Computed values

| formula | space group | case | theory | result |
|---|---|---|---|---|
| tetragonal TaVAl<sub>2</sub> | P4/mmm | - | DFT (r2SCAN) | colour CIELAB (L*) 79; colour CIELAB (a*) 2; colour CIELAB (b*) 6; colour CIELAB (C*) 6 |
| rhombohedral Cs<sub>4</sub>Y<sub>3</sub>NpSe<sub>8</sub> | R-3m | neptunium-237 Mössbauer spectra | r2SCAN+rVV10 | isomer shift against NpAl2 (Np) 23 mm/s |
| cubic Nb<sub>6</sub>CrGa | Pm-3 | - | DFT (r2SCAN) | states at the Fermi level per eV per atom of its element (Nb 4d) 0.65; states at the Fermi level per eV per atom of its element (Cr 3d) 0.45; states at the Fermi level per eV per atom of its element (Ga 4s) 0.022; states at the Fermi level per eV per atom of its element (Ga 4p) 0.13 |
| orthorhombic Cr<sub>2</sub>MnSi | Immm | - | DFT (r2SCAN) | magnetic moment 0.00 μB/atom |